Within PBE+U, EuCo9Sn2 in I41/amd is found to have a largest spin moment on one atom of 6.700 μB.
tantalum arsenide in I4₁md (fixed TaP cell) was studied in GGA-PBEsol, where its shear modulus (Hill average) equals 121.6 GPa, its Young's modulus (Hill average) equals 319.8 GPa, its elastic constant C11 equals 440.0 GPa, its elastic constant C12 equals 266.7 GPa, its elastic constant C13 equals 219.5 GPa and its elastic constant C33 equals 346.4 GPa.
AgIn in P4mm (relaxed from Cmm2) was studied in GGA-PBE (remark: doubtful), where its density of states within about 0.2 eV of the Fermi level equals 0.359 states/eV per atom.
Within optB86b-vdW, hafnium disulfide in P6₃mc is found to have a calculated smallest direct gap of 1.883 eV.